r²SCAN+U gives Ba2CuMnAl2F14 (space group C2/c) a distance to the next valence band of its spin of 0.00 eV and a distance to the valence top of the other spin of 0.79 eV.
r²SCAN+rVV10 predicts that TlGdTe2 (space group R-3m) has a distance to the next valence band of its spin of 0.85 eV.
r²SCAN+U+rVV10 gives cubic Cs4TlMn3Br12 (space group #229) a distance to the next valence band of its spin of 0.46 eV.
DFT-r2SCAN gives trigonal Ac3CuGa2O9 (space group #164) a distance to the next valence band of its spin of 0.25 eV.
r²SCAN+rVV10 gives monoclinic PdNpBr6 (space group #12) a distance to the next valence band of its spin of 0.02 eV.
DFT-r2SCAN predicts that NpNb2O8 (space group C2/m) has a distance to the next valence band of its spin of 0.84 eV.
r²SCAN+rVV10 predicts that triclinic C18H24CuN2O12 (space group #2) has a distance to the next valence band of its spin of 0.58 eV and a distance to the valence top of the other spin of 0.06 eV.
r²SCAN+U+rVV10 predicts that Fe2PoBr8 (space group C2/m) has a distance to the next valence band of its spin of 0.21 eV.
DFT-r2SCAN gives monoclinic Li2Hg(HF2)F4 (space group #12) a distance to the next valence band of its spin of 0.88 eV.
r²SCAN+U predicts that trigonal La3Al2CrO9 (space group #164) has a distance to the next valence band of its spin of 0.02 eV.
r²SCAN+rVV10 gives orthorhombic LiBiUS4 (space group #74) a distance to the next valence band of its spin of 0.05 eV.
r²SCAN+U gives monoclinic SrCaMnTiO6 (space group #4) a distance to the next valence band of its spin of 0.00 eV.
r²SCAN+U gives Li3CoMn2O6 (space group C2) a distance to the next valence band of its spin of 0.41 eV.
r²SCAN+U+rVV10 gives tetragonal Cs2TlMn2Cl7 (space group #139) a distance to the next valence band of its spin of 0.00 eV.
r²SCAN+U gives triclinic Li3FeIrO5 (space group #2) a distance to the next valence band of its spin of 0.11 eV.
r²SCAN+rVV10 predicts that trigonal Sr3EuN2I2 (space group #156) has a distance to the next valence band of its spin of 0.00 eV and a distance to the valence top of the other spin of 1.73 eV.
r²SCAN+U+rVV10 gives monoclinic TlNiVBr6 (space group #5) a distance to the next valence band of its spin of 0.07 eV.
DFT-r2SCAN gives trigonal CsCoIO6 (space group #149) a distance to the next valence band of its spin of 0.01 eV.
r²SCAN+rVV10 predicts that C6H14CuO8 (space group P21/c) has a distance to the next valence band of its spin of 0.00 eV and a distance to the valence top of the other spin of 0.59 eV.
r²SCAN+rVV10 gives monoclinic C5H8BrCuF2NO2 (space group #11) a distance to the next valence band of its spin of 0.00 eV.
r²SCAN+U gives orthorhombic perovskite lanthanum chromium oxide a distance to the next valence band of its spin of 0.00 eV.
DFT-r2SCAN predicts that monoclinic CaCuF5 (space group #14) has a distance to the next valence band of its spin of 0.00 eV.
DFT-r2SCAN gives monoclinic Nb2O2F3 (space group #15) a distance to the next valence band of its spin of 0.00 eV.
r²SCAN+rVV10 predicts that monoclinic K2NaNpCl6 (space group #14) has a distance to the next valence band of its spin of 0.00 eV.
r²SCAN+U gives double perovskite Sr2CrSbO6 (space group #87) a distance to the next valence band of its spin of 0.14 eV.
DFT-r2SCAN predicts that orthorhombic SrFeOSe (space group #62) has a distance to the next valence band of its spin of 0.00 eV.
r²SCAN+U+rVV10 predicts that cubic Rb2NiSnBr6 (space group #225) has a distance to the next valence band of its spin of 0.55 eV.
r²SCAN+rVV10 gives C10H6CuN4NiS4 (space group P42/mmc) a distance to the next valence band of its spin of 0.11 eV.
r²SCAN+rVV10 gives triclinic C9H12Cu2N8O3 (space group #2) a distance to the next valence band of its spin of 0.00 eV and a distance to the valence top of the other spin of 0.05 eV.
r²SCAN+rVV10 predicts that trigonal TlNpSnBr6 (space group #163) has a distance to the next valence band of its spin of 0.00 eV and a distance to the valence top of the other spin of 0.78 eV.
r²SCAN+U gives NaCrAs2O7 (space group C2) a distance to the next valence band of its spin of 0.01 eV.
r²SCAN+U predicts that double perovskite La2MnTiO6 has a distance to the next valence band of its spin of 0.00 eV.